{"compound": "Zr4N5", "space_group": "I4/m", "method": "r²SCAN", "net magnetic moment μ [μB/atom]": 0.00}